Formula, Symmetry, Functional, Result
Y8FeSb3TeSe3, C2/m, DFT-r2SCAN, calculated density 5.726 g/cm³; nearest-neighbor distance averaged over all atoms 2.891 angstrom; lattice constant a 14.65 angstrom; b 8.452 angstrom; c-axis lattice parameter 8.546 angstrom; conventional unit cell angle β 124.9 °
Eu2SeS3, Imm2, DFT-PBEsol, calculated density 5.699 g/cm³; nearest-neighbor distance averaged over all atoms 2.569 angstrom; lattice constant a 4.051 angstrom; b 12.68 angstrom; c-axis lattice parameter 5.435 angstrom; average Se nearest-neighbor distance 2.232 angstrom
Sc4IrCuAuIn, P2/m, DFT-r2SCAN, calculated density 8.239 g/cm³; nearest-neighbor distance averaged over all atoms 2.782 angstrom; lattice constant a 8.213 angstrom; b 4.736 angstrom; c-axis lattice parameter 8.219 angstrom; conventional unit cell angle β 109.6 °
VWRu2Ni4Si10, C2, DFT-r2SCAN, calculated density 6.287 g/cm³; nearest-neighbor distance averaged over all atoms 2.352 angstrom; lattice constant a 5.523 angstrom; b 16.50 angstrom; c-axis lattice parameter 5.520 angstrom; conventional unit cell angle β 90.62 °